Calculations on MgY3N (space group Pm-3m) with optB86b-vdW yield a formation energy of -0.83 eV/atom.

With r2SCAN+rVV10, we obtain for CdV2O4 (space group Fd-3m) (remark: not the ground state) a formation energy of -2.28 eV/atom.

With r2SCAN+SOC, we obtain for BaScPd2Ga2 intermetallic (space group P-3m1, No. 164) a formation energy of -0.80 eV/atom.

With PET-MAD-S 1.6 (machine-learned potential), we obtain for SrCaBeP2 (strontium calcium beryllium phosphide) (space group Cmc21, No. 36) a formation energy of -1.10 eV/atom.